DFT results

1. γ-GaSe in R3m, substitutional zirconium impurity at the gallium site (site 1 of 2), 1 out of 14: r²SCAN+D3(BJ) total spin magnetic moment of the cell 1 μ_B, largest on-site spin moment 0.489 μ_B